First-principles data

trigonal ordered Cs₁.₅Na₀.₅MoO₄(0001) in P3̄m1, #164, outermost layer half a plane of Cs, subsurface O by r²SCAN => Cs surface-atom displacement along the outward normal, referenced to the slab center -0.28 Å
orthorhombic V₄SiC₂(130) in Cmcm, #63, outermost layer Si, subsurface V by r²SCAN => Si surface-atom displacement along the outward normal, referenced to the slab center 0.14 Å
La5Ir2 in C2/c, (100) surface, ending in La over Ir by r²SCAN => La surface-atom displacement along the outward normal, referenced to the slab center -0.14 Å
Pr(HF)(BF4)2F in P21/m, (001) surface, ending in 2 F (out of HF3) over B, F, F, HF (out of HF3) and F by r²SCAN => F surface-atom displacement along the outward normal, referenced to the slab center -0.33 Å
tetragonal Fe₆GaSi(101) in P4/mmm, #123, outermost layer half a plane of Fe, subsurface 2 Fe and GaSi by r²SCAN => Fe surface-atom displacement along the outward normal, referenced to the slab center -0.28 Å
tetragonal Ag₆SiO₄(SO₄) in I4₁/amd, #141, (101)-oriented surface, outermost layer half a plane of Ag₂O₂, subsurface 2 O by r²SCAN => Ag surface-atom displacement along the outward normal, referenced to the slab center -0.68 Å, O surface-atom displacement along the outward normal, referenced to the slab center 0.20 Å
tetragonal GdNi₄P₂(100) in P4₂/mnm, #136, outermost layer half a plane of Gd, subsurface Ni by r²SCAN => Gd surface-atom displacement along the outward normal, referenced to the slab center -0.14 Å
trigonal BaCaMgF₆(101̄2) in P3̄1c, #163, outermost layer F, subsurface 2 F by r²SCAN => F surface-atom displacement along the outward normal, referenced to the slab center -0.09 Å
Cs4PbO4 in P21/c, (100) surface, ending in CsO over Cs by r2SCAN+rVV10 => O surface-atom displacement along the outward normal, referenced to the slab center -0.08 Å, Cs surface-atom displacement along the outward normal, referenced to the slab center 0.14 Å
Na3InCl6 in P-31c, (10-11) surface, ending in Cl over Na by r2SCAN+rVV10 => Cl surface-atom displacement along the outward normal, referenced to the slab center -0.12 Å
tetragonal Al₂SiTe(101) in I4̄2d, #122, outermost layer half a plane of Al, subsurface Te by r2SCAN+rVV10 => Al surface-atom displacement along the outward normal, referenced to the slab center -0.86 Å
rhombohedral Ag₆VF₁₂(101̄1) in R3̄, #148, outermost layer AgF₂, subsurface Ag by r²SCAN => F surface-atom displacement along the outward normal, referenced to the slab center -0.15 Å, Ag surface-atom displacement along the outward normal, referenced to the slab center -0.16 Å
orthorhombic CdSb₂(010) in Pna2₁, #33, outermost layer Cd, subsurface Sb and Sb by r2SCAN+rVV10 => Cd surface-atom displacement along the outward normal, referenced to the slab center -1.02 Å
CoSO4 in Cmcm, (110) surface, ending in O over S and 2 O by r2SCAN+U => O surface-atom displacement along the outward normal, referenced to the slab center -0.06 Å
cubic SrB₆(110) in Pm3̄m, #221, outermost layer half a plane of SrB₂, subsurface 2 B by r²SCAN => Sr surface-atom displacement along the outward normal, referenced to the slab center -0.22 Å, B surface-atom displacement along the outward normal, referenced to the slab center -0.26 Å
triclinic BiNbO₄(010) in P1̄, #2, outermost layer 2 O, subsurface Bi by r²SCAN => O surface-atom displacement along the outward normal, referenced to the slab center -0.07 Å